First-principles data

- amorphous In-Zn oxide (In:Zn = 2:1), In atom (neighbours O at 2.17, 2.18, 2.20, 2.24 and 2.27 Å; H at 1.84 Å; nearest metal In at 3.22 Å; 1.84 Å from the defect) at interstitial H (charge -1; as H on metal; nearest metals In at 1.8 Å, In at 2.0 Å, Zn at 2.9 Å, Zn at 3.1 Å and In at 3.4 Å): LAK ΔSCF on r2SCAN geometries (remark: not checked against measurements; a learned potential made the glass; usually not the lowest form at this charge; without the cell's charged background, about 0.2 eV higher per unit of positive charge) core-level In 3d binding-energy shift (relative to its element's mean in the defect-free film) -0.30 eV
- hydrogen-covered (11-20) surface of 4H-SiC, neutral O atom on C's site, 1.07 nm² supercell: RPBE//r2SCAN+rVV10 (remark: r2SCAN+rVV10 missed its lab check; includes a rearrangement of the surface; the dopant has lost some of that site's bonds) segregation energy from the fifth atomic layer to the fourth atomic layer (negative if favourable) 0.05 eV